DFT results

Q: What does r2SCAN+rVV10 give for wurtzite GaN with Zr on 18.8% of the cation sites and compensating vacancies on 6.25% of the cation sites (stress-free, one quasi-random Ga36Zr9N48 cell, uniform polarization reversal through the layered hexagonal structure) (remark: includes an atom's hop to another site)?
A: The anion switching displacement relative to the cations (mean) is 1.212 Å and the anion effective charge Z_eff averaged over its displacement is -3.03 e.

Task: estimate the LAK on r2SCAN geometries result for an O atom (bonded to 2 In and 1 Ga; 3.11 Å from the defect) at an O vacancy (charge +2; the missing O was bonded to 2 In and 1 Ga; nearest metals In at 2.4 Å, In at 2.5 Å, Ga at 3.0 Å, In at 3.2 Å and Ga at 3.4 Å) in amorphous In-Ga oxide (In:Ga = 3:1) (remark: such values missed their lab check; a learned potential made the glass).
Answer: ¹⁷O NMR quadrupolar coupling parameter C_Q 3.71 MHz

Task: estimate the CCSD(T)//ωB97X-D3(BJ) result for the gas-phase electron–OCH3 collision process yielding the CH3⁺ fragment ion, a neutral O atom and 2 free electrons (parent molecule: methoxy radical) (remark: not checked against measurements).
Answer: thermochemical threshold at 0 K 13.57 eV

Q: What does B3LYP-D4/C-PCM give for the sixth transition state in the aqueous cleavage of the Si-N bond of Si(NH2)3-NHSiH3 (a cluster model of silicon nitride) by HF with H3PO4 (3 further explicit waters, etchant at 1 mol/L, its parts already together, associative path; at this point: Si-N breaks)?
A: The silicon–nitrogen separation along the bond to the leaving group is 3.277 Å and the imaginary frequency magnitude is 72 cm-1.

Q: What does ωB97M-V//ωB97X-D3(BJ) give for gaseous MgMe (name: methylmagnesium)?
A: The energy change on structural relaxation of the cation after vertical ionization is -0.05 eV and the energy change on structural relaxation of the anion after vertical electron attachment is -0.03 eV.

Q: What does PBEsol on HSE06 geometries give for a substitutional S dopant next to a vacancy in diamond cubic Si (space group Fd-3m, No. 227) (charge +1, spin 1/2, about Cs symmetry, nucleus: Si with 4 Si at 2.35 to 2.36 Å, 5.92 Å from the atom with the most spin, mean of 2 alike)?
A: The N↑ − N↓ in the atom's Voronoi cell is 0.017 electrons.

Q: What does ωB97M-V/SMD//B3LYP-D4 with 12 explicit outer waters give for [TaO(C2HO4)(C2O4)(H2O)2](aq) (pentagonal bipyramidal, singlet, ligand bound by 4 carboxyl O, protonated at carboxyl O; ligand, in any protonation state: oxalate)?
A: The total outer-water charge (IAO) is 0.26 e.

Task: estimate the optB88-vdW//rev-vdW-DF2 result for Ti(NH3)I3(ads) → TiI3(ads) + NH3(ads) on mixed-terminated (N/Ti) TiN(100) (remark: this method puts whole depositions too far uphill).
Answer: reaction energy with each species adsorbed separately 0.24 eV